{"formula": "stepped Si(001)-(2×1) with nonrebonded SB steps, H-terminated except at the reaction site", "case": "reaction Ga(CH3)3(g) → Ga(CH3)2* + CH3* (dissociative adsorption) at two neighbouring atoms of a step's edge (bare Si and bare Si), 4.73 nm² surface cell", "xc": "r²SCAN+rVV10", "remark": "not checked against measurements", "reaction energy relative to the separated reactants [eV]": -2.89}
{"formula": "CCO* → C2* + O* on Al/Cu-terminated η2-CuAl(001) (axes b < c < a)", "xc": "RPBE//rev-vdW-DF2", "remark": "not checked against measurements", "energy change of the surface reaction, each species adsorbed on its own [eV]": -0.19}
{"formula": "reaction Ir(hfac)(CO)2* + O* → Ir(CF3C(O)CC(CF3)O)(CO)2* + OH* on Ir(100)", "case": "hfac: hexafluoroacetylacetonate", "xc": "rev-vdW-DF2", "remark": "this method puts whole depositions too far uphill", "energy change of the surface reaction, each species adsorbed on its own [eV]": -0.45}
{"formula": "the reaction HCHO* → HCO* + H* on Mo(110) precovered with 1.7 C6H6 per nm²", "case": "1.75 nm² cell", "xc": "optB88-vdW//rev-vdW-DF2", "remark": "not checked against measurements", "energy change of the surface reaction, each species adsorbed on its own [eV]": -0.47}
{"formula": "surface reaction CH₂CHCCH_ads → CHCHCCH_ads + H_ads on single-crystal Rh(100)", "xc": "rev-vdW-DF2", "remark": "not checked against measurements", "energy change of the surface reaction, each species adsorbed on its own [eV]": -0.12}
{"formula": "ScF₃(100), fivefold site", "case": "ligand transfer F* + HI → I* + HF, which hands I to a top Sc atom (originally bonded to 5 F), 1.62 nm² surface cell", "xc": "r²SCAN+rVV10", "remark": "not checked against measurements", "ΔE (separated reactants → separated products) [eV]": 0.00, "ΔE_rxn (separated reactants → adsorbed products, before desorption) [eV]": -0.34, "E_des(product) [eV]": 0.34}
{"formula": "bare monoclinic ZrO2(001)", "case": "etch step *OH + *OH → *O + H2O(g) (H2O forming from OH and a neighbouring OH; once the site has reacted with 2 HF), 1.07 nm² cell", "xc": "rev-vdW-DF2//r²SCAN+rVV10", "remark": "not checked against measurements; other bonds change too; the initial surface may have a lower form; the surface is metastable, as it has a lower form", "reaction energy (to the separated products, at the best site found) [eV]": 1.80}
{"formula": "the reaction SiH2I2* → SiH2I* + I* on Si-terminated Mo3Si(110) precovered with 3.7 PF3 per nm²", "case": "1.35 nm² cell", "xc": "optB88-vdW//rev-vdW-DF2", "remark": "not checked against measurements; the layer rearranges into a higher form than its reference, and a lower one may exist", "energy change of the surface reaction, each species adsorbed on its own [eV]": -0.55}